Computed values

According to HSE, Ge on Si's site in beta-Si3N4 (P63/m) (charge -1, spin 1/2, about Cs symmetry, nucleus: Si with 4 N at 1.65 to 1.74 Å, 3.03 Å from the atom with the most spin, mean of 2 alike) (remark: this charge is never the stable one; the isotropic part lacks core polarization) has a weakest principal silicon-29 hyperfine coupling of -35.7 MHz, a ²⁹Si principal hyperfine coupling constant (intermediate in magnitude) of -35.8 MHz and a silicon-29 hyperfine interaction along the principal axis of strongest coupling of -49.1 MHz. According to HSE, Pt on Si's site next to interstitial O in diamond cubic Si (Fd-3m) (charge +1, spin 1/2, about Cs symmetry, nucleus: Si with 4 Si at 2.35 to 2.37 Å, 4.01 Å from the atom with the most spin, mean of 2 alike) (remark: probably depends on the cell's size; the isotropic part lacks core polarization) has a weakest principal silicon-29 hyperfine coupling of -7.72 MHz, a ²⁹Si principal hyperfine coupling constant (intermediate in magnitude) of -8.64 MHz and a silicon-29 hyperfine interaction along the principal axis of strongest coupling of -20.8 MHz. At the HSE level, a Co interstitial in 4H-silicon carbide (4H polytype, charge 0, spin 1/2, about Cs symmetry, nucleus: Si with 4 C at 1.86 to 1.98 Å and 1 Co at 2.24 Å, 2.24 Å from the atom with the most spin) (remark: this charge is never the stable one; the isotropic part lacks core polarization) shows a weakest principal silicon-29 hyperfine coupling of 11.0 MHz, a ²⁹Si principal hyperfine coupling constant (intermediate in magnitude) of 11.7 MHz and a silicon-29 hyperfine interaction along the principal axis of strongest coupling of 11.8 MHz. According to HSE, a vacancy–C defect pair (V$_{\mathrm{O}}$–C$_{\mathrm{Si}}$) in alpha-quartz silica (charge -1, spin 1/2, about C1 symmetry, nucleus: Si with 3 O at 1.61 to 1.65 Å and 1 C at 1.87 Å, 1.87 Å from the atom with the most spin) (remark: the isotropic part lacks core polarization) has a weakest principal silicon-29 hyperfine coupling of 55.8 MHz, a ²⁹Si principal hyperfine coupling constant (intermediate in magnitude) of 69.9 MHz and a silicon-29 hyperfine interaction along the principal axis of strongest coupling of 75.2 MHz.